Task: estimate the r²SCAN+rVV10 result for a (110) slab of Al4Ni5Zr (P4/mmm, tetragonal) (6.1 Å film).
Answer: E_vac − EF 4.5 eV

Q: What does PBE0@PBE give for a (11-20) slab of CdSe3Zn2 (P3m1, trigonal) (8.2 Å film)?
A: The IP is 6.8 eV.

Task: estimate the r²SCAN result for Nd_{La} in CuLaO3 (Ama2, orthorhombic) (1 in 6) (remark: doubtful: it includes the strain energy of another functional's geometry).
Answer: substitution energy 0.2 eV

Q: What does r²SCAN+SOC give for the (010) surface of Hf2Nb2CN2 (Imm2) (11.2 Å film)?
A: The N(E) within ~0.2 eV of EF is 0.426 states/eV per atom.

Task: estimate the GAM result for the (001) surface of Ba2Cu4Zn5 (C2/m) (18.7 Å film) (remark: doubtful: it includes the strain energy of another functional's geometry).
Answer: γ_surf 0.5 J/m2

Q: What does DFT-LDA give for ScSnTe (P4/nmm)?
A: The bulk modulus B0 is 73 GPa.

Task: estimate the r²SCAN result for Cr_{Fe} in Fe3MnSi4 (R3, rhombohedral) (1 in 12) (remark: doubtful).
Answer: substitution energy 0.2 eV

Task: estimate the r²SCAN result for Zr substituting for Sr (9-fold site) in Sr5MgZn2 (Fmmm) (1 in 20).
Answer: substitution energy 1.5 eV

Task: estimate the GGA-PBEsol result for a thin (100)-oriented layer of CoGeSm (about 11 Å thick).
Answer: net magnetization 1.8 μB/atom

Task: estimate the r²SCAN result for a (11-20) slab of BCNa (P63/mmc, hexagonal) (7.0 Å film).
Answer: IP 3.1 eV

Task: estimate the GGA-PBEsol result for Be4CdTe5 (I-4m2, tetragonal).
Answer: enthalpy of formation -0.3 eV/atom

Task: estimate the GGA-PBEsol result for Hf substituting for Ba (site 2 of 3) in Ba3LaTi4O12 (P4/mmm) (1 in 6).
Answer: substitution energy 2.5 eV

Task: estimate the HSE result for a (101) slab of Ga5La4Y (P4/mmm, tetragonal) (7.2 Å film).
Answer: E_vac − EF 3.3 eV

Q: What does r²SCAN+SOC give for Ge_{In} in InLa3O (R-3m, rhombohedral) (1 in 7)?
A: The N(E) within ~0.4 eV of EF is 0.712 states/eV per atom.

Task: estimate the GGA-PBEsol result for a (100) slab of aluminum antimonide (AlSb) (P42/mnm, tetragonal) (15.0 Å film).
Answer: electron affinity 4.7 eV
Experiment gives AlSb (zincblende, F-43m) an electron affinity of 3.65 eV.

Task: estimate the PET-OMAD-S (machine-learned potential) result for Pb4Se5Sr (Immm, orthorhombic).
Answer: enthalpy of formation -0.8 eV/atom